Calculated properties

PBEsol gives the neutral point defect Tlᵢ in YTlGeBr₆ [P312, No. 149] (supercell size: 27 atoms) (remark: doubtful: the moment doesn't fit the electron count, so bands are partly filled on this k-mesh) a computed max. energy gap near EF of 2.704 eV and a computed HOMO-LUMO gap of 0.000 eV.

r²SCAN gives the (100) surface of Cr8N [P42/mnm] (16.5 Å film) an average nearest-neighbor distance of 2.104 Å, a slab thickness d between the centres of the outermost atoms of 15.04 Å and a min. internuclear distance of 1.839 Å.